First-principles data

At the rev-vdW-DF2 level, CH$_{3}$C(O)$_{2}$CHC(CH$_{2}$)O on Mo(110) shows a d$_{min}$(C–Mo), adsorbate C to surface Mo of 2.26 Å, a d$_{min}$(O–Mo), adsorbate O to surface Mo of 2.09 Å, a longest C-C bond length in the adsorbate of 1.53 Å and a longest C-O bond length in the adsorbate of 1.47 Å.